Calculated properties

r²SCAN run on CuDy2O14S2Te2 (P-1) finished: √⟨u_a²⟩ of Te at 298 K = 0.072 angstrom, root-mean-square displacement of tellurium atoms along b at 298 K = 0.082 angstrom, 298 K rms displacement ⟨u_c²⟩^(1/2) of tellurium atoms = 0.079 angstrom, √⟨u_a²⟩ of S at 298 K = 0.084 angstrom, root-mean-square displacement of sulfur atoms along b at 298 K = 0.078 angstrom, 298 K rms displacement ⟨u_c²⟩^(1/2) of sulfur atoms = 0.079 angstrom
r²SCAN run on Al2B2CaO7 (R-3c) finished: 298 K rms displacement ⟨u_c²⟩^(1/2) of calcium atoms = 0.089 angstrom, rms displacement of Ca perpendicular to c at 298 K = 0.088 angstrom, 298 K rms displacement ⟨u_c²⟩^(1/2) of aluminum atoms = 0.080 angstrom, rms displacement of Al perpendicular to c at 298 K = 0.075 angstrom, 298 K rms displacement ⟨u_c²⟩^(1/2) of boron atoms = 0.093 angstrom, rms displacement of B perpendicular to c at 298 K = 0.074 angstrom
r²SCAN run on double perovskite BiO6Sr2Y finished: √⟨u_a²⟩ of Bi at 298 K = 0.056 angstrom, root-mean-square displacement of bismuth atoms along b at 298 K = 0.055 angstrom, 298 K rms displacement ⟨u_c²⟩^(1/2) of bismuth atoms = 0.055 angstrom, √⟨u_a²⟩ of O at 298 K = 0.092 angstrom, root-mean-square displacement of oxygen atoms along b at 298 K = 0.094 angstrom, 298 K rms displacement ⟨u_c²⟩^(1/2) of oxygen atoms = 0.095 angstrom
r2SCAN+rVV10 run on AgBi2F12 (P-1) finished: √⟨u_a²⟩ of Ag at 298 K = 0.131 angstrom, root-mean-square displacement of silver atoms along b at 298 K = 0.126 angstrom, 298 K rms displacement ⟨u_c²⟩^(1/2) of silver atoms = 0.125 angstrom, √⟨u_a²⟩ of Bi at 298 K = 0.128 angstrom, root-mean-square displacement of bismuth atoms along b at 298 K = 0.126 angstrom, 298 K rms displacement ⟨u_c²⟩^(1/2) of bismuth atoms = 0.117 angstrom
r²SCAN run on langasite-type Al3NbO14Si2Sr3 finished: 298 K rms displacement ⟨u_c²⟩^(1/2) of strontium atoms = 0.081 angstrom, rms displacement of Sr perpendicular to c at 298 K = 0.084 angstrom, 298 K rms displacement ⟨u_c²⟩^(1/2) of aluminum atoms = 0.068 angstrom, rms displacement of Al perpendicular to c at 298 K = 0.072 angstrom, 298 K rms displacement ⟨u_c²⟩^(1/2) of niobium atoms = 0.061 angstrom, rms displacement of Nb perpendicular to c at 298 K = 0.069 angstrom
r²SCAN run on CaBe2Ge2-type Co2P2U finished: 298 K rms displacement ⟨u_c²⟩^(1/2) of uranium atoms = 0.061 angstrom, rms displacement of U perpendicular to c at 298 K = 0.059 angstrom, 298 K rms displacement ⟨u_c²⟩^(1/2) of cobalt atoms = 0.062 angstrom, rms displacement of Co perpendicular to c at 298 K = 0.065 angstrom, 298 K rms displacement ⟨u_c²⟩^(1/2) of phosphorus atoms = 0.063 angstrom, rms displacement of P perpendicular to c at 298 K = 0.067 angstrom
r2SCAN+rVV10 run on AsBa2GaSn (P2_1/m) finished: √⟨u_a²⟩ of Ba at 298 K = 0.136 angstrom, root-mean-square displacement of barium atoms along b at 298 K = 0.113 angstrom, 298 K rms displacement ⟨u_c²⟩^(1/2) of barium atoms = 0.115 angstrom, √⟨u_a²⟩ of Ga at 298 K = 0.117 angstrom, root-mean-square displacement of gallium atoms along b at 298 K = 0.111 angstrom, 298 K rms displacement ⟨u_c²⟩^(1/2) of gallium atoms = 0.131 angstrom
r²SCAN run on double perovskite EuO6RuSr2 finished: √⟨u_a²⟩ of Sr at 298 K = 0.090 angstrom, root-mean-square displacement of strontium atoms along b at 298 K = 0.090 angstrom, 298 K rms displacement ⟨u_c²⟩^(1/2) of strontium atoms = 0.089 angstrom, √⟨u_a²⟩ of Eu at 298 K = 0.068 angstrom, root-mean-square displacement of europium atoms along b at 298 K = 0.065 angstrom, 298 K rms displacement ⟨u_c²⟩^(1/2) of europium atoms = 0.068 angstrom